Simulation summary

At the DFT (r2SCAN) level, KCo<sub>3</sub>GeAs<sub>2</sub> [Fmmm, #69] shows a net moment of 0.00 μB per atom.